IrF* + H* -> Ir* + HF* on iridium(211) / RPBE//rev-vdW-DF2 (remark: this method puts whole depositions too far uphill) / energy of reaction with all species adsorbed separately 1.24 eV
bare MgO(100), recoil ejection of Mg from the surface, kick along the outward normal to the Mg atom, which has 5 Mg-O bonds to the surface and lies 0.04 Å below the highest atom, 1.41 nm² cell at 0 K, one trajectory after a recoil of 12.64 eV / r²SCAN molecular dynamics / ΔE_pot(t = 5.45 fs) 0.93 eV / ΔE_pot(t = 11.26 fs) 2.93 eV / ΔE_pot(t = 16.7 fs) 4.93 eV / ΔE_pot(t = 24.54 fs) 7.33 eV / ΔE_pot(t = 34.73 fs) 9.25 eV / ΔE_pot(t = 45.5 fs) 10.25 eV
amorphous In-Ga-Zn oxide (In:Ga:Zn = 3:1:1), O atom (bonded to 2 In and 1 Zn; 3.22 Å from the defect) at an O vacancy holding two H (charge 0; as two H on metals; the missing O was bonded to 3 In; nearest metals In at 2.0 Å, In at 2.2 Å, In at 2.5 Å, Zn at 2.6 Å and In at 3.6 Å) / DFT (r2SCAN) (remark: not checked against measurements; a learned potential made the glass; with the core hole its sign may differ) / initial-state O 1s binding energy relative to the average for oxygen in the defect-free film -0.31 eV / initial-state O 1s core-level binding energy shift relative to the same atom in the defect-free structure -0.01 eV
monoclinic HfO₂ in P2₁/c, Sn substitutional on Hf, charge -2, no free-carrier scattering, 1e20 defects/cm³, averaged over directions / HSE06 (partly with r²SCAN force constants) + T-matrix and Boltzmann transport (remark: the same calculation in r2SCAN missed its lab check on dopants that give free carriers; the defect's scattering is probably a little low; the host's anharmonic force constants fit less well than usual) / LTC at 300 K with a 20 nm boundary MFP 4.71 W/mK / LTC at 300 K with a 100 nm boundary MFP 7.03 W/mK / LTC at 300 K with a 1000 nm boundary MFP 9.64 W/mK